First-principles data

Task: estimate the rev-vdW-DF2 result for Ge₈Ru₂AsP₇ in P1 (small pair separation) (remark: doubtful: it includes the strain energy of another functional's geometry).
Answer: energy change ΔE on forming the pair from isolated defects 0.008 eV

Task: estimate the PBEsol result for Pb substituting for Ta (next to 13 Mn and 3 Ta) in TaMn3 in P3m1 (1 in 9) (remark: not the ground state; doubtful).
Answer: ΔE_sub 2.47 eV

Q: What does PBEsol give for a neutral Ta-on-Co antisite in Ta4CoP in I422 (24-atom cell, from the pure elements)?
A: The formation enthalpy is 3.44 eV.

Q: What does PBEsol+DMFT give for a thin film exposing the (110) face of YMnAu₄ (approx. thickness 8 Å, Ag instead of the outermost Au)?
A: The largest lasting magnetic moment of any d shell in the paramagnetic regime is 3.910 μB and the largest instantaneous d-shell magnetic moment is 3.988 μB.

Task: estimate the SOGGA result for galena (PbS) in Fm-3m.
Answer: computed maximum gap around the Fermi energy 0.235 eV and computed energy separation between the highest filled and lowest empty states 0.235 eV
In experiments on it, the band gap is 0.41 eV (cubic, 298 K).

Task: estimate the PBEsol+DMFT result for NiFe(1 1 0) in I4₁/amd (t_film = 9.9 Å).
Answer: largest lasting magnetic moment of any d shell in the paramagnetic regime 2.747 μB and largest instantaneous d-shell magnetic moment 2.884 μB

Q: What does r²SCAN+D3(BJ)-ATM give for Mg4Sc3Ag in P4/mmm?
A: The D(E) averaged from about 0.4 eV below to about 0.4 eV above EF is 0.770 states/eV per atom.

Task: estimate the HSE06 result for a Hg substitutional on Cu (site 1 of 2) in Cu₃PSe₄ in Pmn2₁ (1 of 12 replaced) (remark: doubtful: it includes the strain energy of another functional's geometry).
Answer: ΔE_sub 1.48 eV

Q: What does LDA give for SrCu₂Sn(10-10) in P6₃/mmc (t_film = 7.6 Å)?
A: The vacuum work function is 3.58 eV.

Q: What does PBEsol give for AgSbSe₃(1 0 0) in C2/m (t_film = 13.6 Å)?
A: The vacuum work function is 5.21 eV.

Q: What does r2SCAN give for the (010) surface of ScO2 in C2/m (10.1 Å film)?
A: The E_vac − E_CBM is 1.55 eV.

Q: What does mBEEF give for the (100) surface of ZrPt7Ge2 in I4/mmm (6.0 Å film) (remark: doubtful: it includes the strain energy of another functional's geometry)?
A: The surface energy γ is 1.87 J m-2.

Q: What does PBEsol give for Fe₅Co₄ in I4/mmm?
A: The mean atomic volume is 11.0 Å^3/atom.

Task: estimate the HSE06 result for Ag₂P₂O₇ in C2/m.
Answer: D(E) averaged from about 0.4 eV below to about 0.4 eV above EF 0.145 states/eV per atom

Q: What does r2SCAN give for NiBiO₄(1 1 0) in I4₁md (t_film = 9.5 Å)?
A: The E_vac − E_CBM is 6.55 eV.

Task: estimate the PBEsol result for a Cu substitutional on Zr in polar orthorhombic ZrO₂ (1 of 8 replaced).
Answer: net spin magnetisation per cell 1 μB and maximum local spin moment 0.301 μB

Task: estimate the HSE06 result for a P substitutional on N (site 2 of 5) in Hf₄Ti₃C₂N₅ in R3m (20% P doping).
Answer: D(E) averaged from about 0.4 eV below to about 0.4 eV above EF 0.255 states/eV per atom

Task: estimate the N12 result for YFeIrSi₂(1 0 0) in I-4m2 (t_film = 8.0 Å).
Answer: computed bandgap 0.00 eV

Q: What does PBEsol+D3 give for a Sn substitutional on P (site 4 of 5) in In₄Al₂P₅Sb in P1 (1 of 10 replaced) (remark: doubtful)?
A: The net spin magnetisation per cell is 0.393 μB and the maximum local spin moment is 0.057 μB.

Q: What does HISS give for Sr₂MgSb₂ in Cmc2₁?
A: The computed bandgap is 1.62 eV.

Task: estimate the r2SCAN result for a neutral O interstitial defect in GaB₂P₃ in Cm (cell size N_atoms = 24).
Answer: computed maximum gap around the Fermi energy 0.520 eV and computed energy separation between the highest filled and lowest empty states 0.520 eV

Task: estimate the TM result for Nb₂AgAuIn₂ in Amm2.
Answer: D(E) averaged from about 0.4 eV below to about 0.4 eV above EF 0.898 states/eV per atom

Task: estimate the r²SCAN+D3(BJ) result for a free-standing 2D crystal of InGaSeTe in P3m1 (2 ML).
Answer: computed bandgap 0.60 eV

Q: What does PBEsol+DMFT give for CoPtZn2 in P4/mmm?
A: The largest lasting magnetic moment of any d shell in the paramagnetic regime is 0.957 μB and the largest instantaneous d-shell magnetic moment is 1.557 μB.

Task: estimate the r2SCAN result for Hf2Zr4S3 in P-1.
Answer: bulk elastic modulus 131 GPa

Task: estimate the AM05 result for Y₄AlCl₅(0 1 0) in C2/m (t_film = 3.7 Å) (remark: doubtful: it includes the strain energy of another functional's geometry).
Answer: surface energy γ 0.59 J m-2

Task: estimate the HSE06 result for an In substitutional on Cd in Na₆CdGe₂ in C2/m (1 of 4 replaced).
Answer: D(E) averaged from about 0.4 eV below to about 0.4 eV above EF 0.181 states/eV per atom

Q: What does HSE06 give for a neutral P-on-Ga antisite (site 7 of 7) in Ga7P2As4Sb in Cm (42-atom cell, from the pure elements) (remark: doubtful: it includes the strain energy of another functional's geometry)?
A: The formation enthalpy is 3.04 eV.

Task: estimate the HSE06 result for the neutral Cl vacancy in Cs₂AgCl in Cmcm (40-site supercell, all Δμ = 0 relative to the elemental phases) (remark: doubtful: it includes the strain energy of another functional's geometry).
Answer: formation enthalpy 4.41 eV

Task: estimate the HSE06 result for an As substitutional on Co in Mn₂CoAl in F-43m (1 of 8 replaced).
Answer: computed energy separation between the highest filled and lowest empty states 0.043 eV

Q: What does r²SCAN+rVV10 give for Hf₃Te₂ in I4/mmm?
A: The D(E) averaged from about 0.2 eV below to about 0.2 eV above EF is 0.432 states/eV per atom.

Task: estimate the LDA result for a neutral Ga antisite on the Sb site (site 1 of 5) in Ga₃Al₃AsSb₅ in P3m1 (cell size N_atoms = 36).
Answer: maximum local spin moment 0.000 μB